Calculated properties

RPBE predicts that C interstitial at the asymmetric Σ75 (3 -4 0)/(2 -11 10) grain boundary in fcc Cu (misorientation 52.2°) (site 3 of 70, sorted from most to least stable with an ML potential, 1.04 solute atoms nm⁻²) (remark: not checked against measurements; may depend on the cell's size) has a segregation energy vs. lowest-energy bulk site in Cu (E_seg < 0: bound) of -0.54 eV.